Simulation summary

clean Si(111)-(2×2) with adatoms, reaction BH3(g) → BH2* + H* (dissociative adsorption; BH2 goes to the Si rest atom and H to the Si adatom) at an adatom and the nearest rest atom (bare Si and bare Si), surface cell area 1.54 nm²
functional: transition-state theory on RPBE//r2SCAN+rVV10
remark: r2SCAN+rVV10 missed its lab check on barriers
log10 k (s⁻¹) for barrier crossing from the adsorbed state, 400 °C: 7.2
log10 k (s⁻¹) for barrier crossing from the adsorbed state, 600 °C: 8.4
log10 k (s⁻¹) for barrier crossing from the adsorbed state, 800 °C: 9.1
log10 k (s⁻¹) for barrier crossing from the adsorbed state, 1000 °C: 9.6

a-SiO2 (4.1 OH/nm²), reaction O-H* + GaMe3 → O-GaMe2* + CH4 (first ligand exchange), 1.45 nm² surface cell
functional: transition-state theory on HSE06-D3(BJ)//r2SCAN+rVV10
remark: r2SCAN+rVV10 missed its lab check on barriers; one patch of a glass that a learned potential made
log10 k for the surface reaction of the adsorbed reactant (k in s⁻¹, 400 °C): 10.7